Calculated properties

At the PBEsol level, Hf4CN3 [#65] (uniaxial strain ε = -0.75% along [010]) shows a length of lattice vector a of 6.406 angstrom, a lattice parameter b of 8.970 angstrom, a unit-cell edge length c of 3.199 angstrom, a density of 13.87 g cm⁻³, an average distance from each atom to its closest neighbor of 2.239 angstrom and a shortest N–neighbor distance in the first coordination shell of 2.243 angstrom.